Simulation summary

We ran DFT-PBEsol on MoPtAl₂ (No. 123) and found that its volume is 14.4 Å³ per atom.
We ran PET-OMat-S (machine-learned potential) on SrPbCl₄ (No. 166) (periodic 2/2 multilayer) and found that its volume is 29.2 Å³ per atom.